When Ni₉ZnGa₈ (space group #162) is calculated with r²SCAN, the bulk modulus is 174 GPa.
We ran r²SCAN on HfNbSi₂SbS (space group #129) and found that its bulk modulus is 141 GPa.
When Ti₁₁Si₅ (space group #97) is calculated with r²SCAN, the bulk modulus is 145 GPa.
When Ti₇Ta₅Pd₁₆ (space group #99) is calculated with r²SCAN, the bulk modulus is 188 GPa.